Calculated properties

1. K2NaCl3 (space group P-3m1), +2.4% biaxial strain in the (0001) plane: r²SCAN+D3(BJ) energy relative to the unstrained cell 2.446 meV/atom, mean in-plane stress, positive in tension 0.724 GPa